crystal  system  theory  remark  NQCC C_Q for ¹⁷O [MHz]  quadrupole asymmetry parameter η
amorphous InGaZnO4 generated with a cooling rate of 270 K/ps  O atom (bonded to 2 Ga and 1 Zn; 3.53 Å from the defect) at interstitial H (charge -1; as a hydroxyl; nearest metals In at 2.7 Å, In at 2.8 Å, Ga at 3.2 Å, In at 3.5 Å and Zn at 3.5 Å)  DFT-r2SCAN  such values missed their lab check; a learned potential made the glass; it may ionize in a larger cell; metals trap two of the electrons, and in HSE06 such forms are almost never as stable as charge +1  4.75  0.69